Nb1 P1 [I4<sub>1</sub>md], (100)-oriented surface, 8.4 Å film by rev-vdW-DF2 (remark: doubtful: it includes the strain energy of another functional's geometry) → surface energy 2.98 J m⁻²
TiTaSi4 [Pmma], (100) surface, 5.3 Å film by PW91 (remark: doubtful: it includes the strain energy of another functional's geometry) → surface energy 1.47 J m⁻²
O4 Ta1 Y1 [P2/c], (010)-oriented surface, 10.7 Å film by MACE-MPA-0 (machine-learned potential) → surface energy 0.60 J m⁻²
MnP-type NiSi, (001)-oriented surface, 11.2 Å film by optB88-vdW → surface energy 2.05 J m⁻²